Calculated properties

orthorhombic GaAl2PSb2(100) slab [Imm2], slab thickness = 6.3 Å
functional: DFT-r2SCAN
γ_surf: 0.69 J/m²

monoclinic ordered KNaZn0.5Cd1.5BiSb [Cm]
functional: PET-OMat-S (machine-learned potential)
Voigt–Reuss–Hill shear modulus: 10.10 GPa
Young's modulus (Voigt–Reuss–Hill average): 25.77 GPa
maximum phonon frequency at Γ (simulation cell): 168.7 1/cm
enthalpy of mixing ΔH_mix from the P3m1 end members KNaCd2BiSb and KNaZn2BiSb: 3.526 meV per atom
Poisson's ratio (Voigt–Reuss–Hill average): 0.275
longitudinal sound speed in the polycrystalline material: 2.514 km s⁻¹

scrutinyite-type SnO2, gold atom occupying a tin lattice site (Au_Sn), 1 out of 8
functional: WC
remark: doubtful: the run may have ended in a false, metastable or unconverged electronic or spin state
net spin magnetisation per cell: 0.260 Bohr magnetons
highest spin magnetic moment among all atomic sites: 0.089 Bohr magnetons

Mo2SeTe3 [C2/m], sheet, 2 layers
functional: vdW-DF-C09
electron affinity (EA): 4.21 eV

cubic CoPd7 [Fm-3m]
functional: DFT-r2SCAN
lattice parameter along the a axis: 7.767 Å

rhombohedral Mg3Ag2Al7 [R-3m], silicon atom occupying an aluminum lattice site (Si_Al) (7-fold site), 1 out of 28
functional: DFT-PBEsol
remark: doubtful
density of states within about 0.4 eV of the Fermi energy: 0.341 states/eV per atom

hexagonal Au3Ag2Bi3 [P63/mcm], indium atom occupying a silver lattice site (In_Ag), 1 out of 8
functional: DFT-PBEsol
substitution energy E_sub: -0.18 eV

orthorhombic Ti3C2N(010) slab [Immm], slab thickness = 6.4 Å
functional: DFT-HSE06
theoretical band gap: 0.00 eV

monoclinic In5AlP6 [C2], neutral phosphorus self-interstitial (P_i), relative to the pure elements, supercell of 36 atoms
functional: DFT (LDA)
remark: doubtful: it includes the strain energy of another functional's geometry
ΔEf: 2.67 eV

tetragonal YFeB [P4/nmm]
functional: DFT-PBEsol
net magnetization: 0.28 μ_B/atom

orthorhombic Ti5Mo [Cmmm]
functional: DFT-r2SCAN
density of states within about 0.4 eV of the Fermi energy: 1.271 states/eV per atom

orthorhombic Hf2ZrFe [Cmc21]
functional: DFT-r2SCAN
crystal density: 10.84 g cm⁻³
average distance from each atom to its closest neighbor: 2.559 Å
lattice parameter along the a axis: 3.214 Å
c-axis length: 8.883 Å
mean separation ⟨d⟩ between zirconium and its 2 closest neighbors: 2.553 Å
mean separation ⟨d⟩ between hafnium and its 2 closest neighbors: 2.569 Å

monoclinic CuSeO4 [C2/c], neutral helium interstitial defect (He_i), 36-site supercell
functional: r²SCAN+D4
net spin magnetisation per cell: 6 Bohr magnetons
highest spin magnetic moment among all atomic sites: 0.697 Bohr magnetons

hexagonal Nb2IrAl3(10-10) slab [P63/mmc], slab thickness = 13.4 Å
functional: DFT-HSE06
workfunction: 3.92 eV

monoclinic CdZn2O3 [Cc], neutral oxygen-site vacancy (V_O) (site 2 of 3), 36-site supercell
functional: DFT-HSE06
theoretical largest spacing between adjacent energy levels near the Fermi level: 1.910 eV
theoretical energy separation between the highest filled and lowest empty states: 1.910 eV

orthorhombic ordered In0.5Ga0.5P0.25As0.75 [Amm2], aluminum atom occupying an indium lattice site (Al_In), 1 out of 8
functional: DFT-r2SCAN
substitution energy E_sub: -0.58 eV